DFT results

We ran LAK with a full core hole on r2SCAN geometries on an O atom (neighbours Zn at 1.88 Å (which has 3 O), Zn at 1.95 Å (5 O), Zn at 2.03 Å (4 O), In at 2.18 Å (5 O)) in amorphous mixed oxide of indium, gallium and zinc in the atomic proportions 5:1:6 (defect-free, quenched sample 5, 1 eV broadening, energy scale calibrated to ZnO's measured peak) (remark: such values missed their lab check; a learned potential made the glass) and found that its 5th peak energy in O K-XANES (of 5 peaks) is 545.2 eV.

We ran harmonic transition-state theory on rev-vdW-DF2 on the elementary step NiCl2(ads) + Si(ads) → NiCl(ads) + SiCl(ads) on Si-terminated NiSi2(111) at a precoverage of 15.6 Si nm⁻² (1.15 nm² cell) (remark: this method missed its lab check on clean surfaces' barriers; an adsorbed state may be short-lived; it may split as it lands; the surface itself rearranges; a lower path, on which other bonds change too, may exist; the path may rise further; only an estimate, as no saddle converged) and found that its base-10 logarithm of the per-site forward rate constant in s⁻¹ at 200 °C and unit coverages is 7.9, its base-10 logarithm of the per-site forward rate constant in s⁻¹ at 300 °C and unit coverages is 8.7 and its base-10 logarithm of the per-site forward rate constant in s⁻¹ at 400 °C and unit coverages is 9.3.